{"compound": "amorphous Ge24Sb18Te58", "method": "r2SCAN+rVV10", "remark": "a learned potential made the glass", "density ρ [g/cm^3]": 5.637, "elastic modulus (E) [GPa]": 22.2, "average CN": 2.77, "average bond length d_avg [angstrom]": 2.799, "formation energy per atom [eV/atom]": 0.0342}
{"compound": "a-As40Se37Sb23", "method": "r2SCAN with HSE06's shift", "remark": "a learned potential made the glass", "refractive index (1550 nm)": 3.737}
{"compound": "a-TiO2-WO3 (molar ratio 60:40)", "method": "r2SCAN with HSE06's shift", "remark": "a learned potential made the glass", "calculated Tauc bandgap Eg [eV]": 4.02, "refractive index (633 nm)": 2.136}
{"compound": "a-CaO-B2O3-Al2O3 (molar ratio 52.9:25.7:21.3)", "method": "r2SCAN with HSE06's shift", "remark": "a learned potential made the glass", "calculated Tauc bandgap Eg [eV]": 6.08, "refractive index (633 nm)": 1.647}
{"compound": "a-SiO2-GeO2-B2O3-P2O5 (molar ratio 48.8:32.1:9.5:9.5)", "method": "r²SCAN", "remark": "a learned potential made the glass", "ε(0)": 4.79}
{"compound": "amorphous Al70Hf13Si9La8 oxynitride with 7% N", "method": "r2SCAN+rVV10", "remark": "a learned potential made the glass", "density ρ [g/cm^3]": 4.410, "elastic modulus (E) [GPa]": 139, "average cation coordination number": 4.88, "average bond length d_avg [angstrom]": 1.929, "formation energy per atom [eV/atom]": -3.16}
{"compound": "amorphous Al74Y15Ti11 oxide", "method": "r2SCAN+rVV10", "remark": "a learned potential made the glass", "density ρ [g/cm^3]": 3.681, "elastic modulus (E) [GPa]": 141, "average cation coordination number": 5.09, "average bond length d_avg [angstrom]": 1.930, "formation energy per atom [eV/atom]": -3.34}
{"compound": "a-Si0.79Ca0.21O0.97N0.55", "method": "r2SCAN with HSE06's shift", "remark": "a learned potential made the glass", "calculated Tauc bandgap Eg [eV]": 5.35, "refractive index (633 nm)": 1.727}
{"compound": "a-SnO2-WO3-Ga2O3 (molar ratio 70.3:21.6:8.1)", "method": "r2SCAN+rVV10", "remark": "a learned potential made the glass", "density ρ [g/cm^3]": 6.427, "elastic modulus (E) [GPa]": 102, "average cation coordination number": 5.61, "average bond length d_avg [angstrom]": 2.006, "formation energy per atom [eV/atom]": -1.87}
{"compound": "a-Si0.62Mg0.17B0.11Al0.1O1.25N0.31", "method": "r²SCAN", "remark": "a learned potential made the glass", "ε(0)": 5.91}
{"compound": "a-SiO2-GeO2-B2O3-P2O5 (molar ratio 45.8:33.7:12.7:7.8)", "method": "r2SCAN+rVV10", "remark": "a learned potential made the glass", "density ρ [g/cm^3]": 2.744, "elastic modulus (E) [GPa]": 52.8, "average cation coordination number": 3.87, "average bond length d_avg [angstrom]": 1.609, "formation energy per atom [eV/atom]": -2.42}
{"compound": "a-Sb49Se42As9", "method": "r2SCAN with HSE06's shift", "remark": "a learned potential made the glass; this method failed a lab check: Tauc gap, between like materials", "calculated Tauc bandgap Eg [eV]": 0.893}
{"compound": "amorphous Ga2O3/Al2O3-doped In2O3 (11 mol% Ga2O3 and 9 mol% Al2O3)", "method": "r2SCAN+rVV10", "remark": "a learned potential made the glass", "density ρ [g/cm^3]": 6.388, "elastic modulus (E) [GPa]": 111, "average cation coordination number": 5.37, "average bond length d_avg [angstrom]": 2.103, "formation energy per atom [eV/atom]": -1.93}
{"compound": "a-HfO2-Al2O3-ZrO2-SiO2 (molar ratio 70.3:9.9:13.2:6.6)", "method": "r2SCAN with HSE06's shift", "remark": "a learned potential made the glass", "calculated Tauc bandgap Eg [eV]": 5.50, "refractive index (633 nm)": 2.025}
{"compound": "a-ZrO2-Al2O3-HfO2 (molar ratio 52.8:22.7:24.5)", "method": "r2SCAN with HSE06's shift", "remark": "a learned potential made the glass", "calculated Tauc bandgap Eg [eV]": 5.42, "refractive index (633 nm)": 2.010}
{"compound": "a-Al2O3-Sc2O3-HfO2 (molar ratio 68.2:13.6:18.2)", "method": "r2SCAN with HSE06's shift", "remark": "a learned potential made the glass", "calculated Tauc bandgap Eg [eV]": 5.86, "refractive index (633 nm)": 1.791}
{"compound": "amorphous Al80Li20 oxide", "method": "r2SCAN with HSE06's shift", "remark": "a learned potential made the glass", "calculated Tauc bandgap Eg [eV]": 5.50, "refractive index (633 nm)": 1.639}
{"compound": "a-HfO2-SiO2-MgO-Al2O3 (molar ratio 46.4:37.1:13.4:3.1)", "method": "r²SCAN", "remark": "a learned potential made the glass", "ε(0)": 11.4}
{"compound": "amorphous Ge33Se37Te30", "method": "r²SCAN", "remark": "a learned potential made the glass", "ε(0)": 15.0}
{"compound": "a-HfO2-Nb2O5-GeO2 (molar ratio 67.8:14.9:17.2)", "method": "r²SCAN", "remark": "a learned potential made the glass", "ε(0)": 18.9}
{"compound": "amorphous Ge15Se66Te19", "method": "r2SCAN with HSE06's shift", "remark": "a learned potential made the glass; this method failed a lab check: Tauc gap, between like materials", "calculated Tauc bandgap Eg [eV]": 1.23}
{"compound": "a-Zr0.35Hf0.34Y0.31O0.76N0.73", "method": "r2SCAN with HSE06's shift", "remark": "a learned potential made the glass", "calculated Tauc bandgap Eg [eV]": 3.31, "refractive index (633 nm)": 2.452}
{"compound": "a-Te58As32Si10", "method": "r2SCAN with HSE06's shift", "remark": "a learned potential made the glass", "refractive index (1550 nm)": 3.873}
{"compound": "a-Y2O3-HfO2-Al2O3 (molar ratio 29.8:47.3:22.9)", "method": "r2SCAN+rVV10", "remark": "a learned potential made the glass", "density ρ [g/cm^3]": 6.162, "elastic modulus (E) [GPa]": 129, "average cation coordination number": 5.88, "average bond length d_avg [angstrom]": 2.130, "formation energy per atom [eV/atom]": -3.64}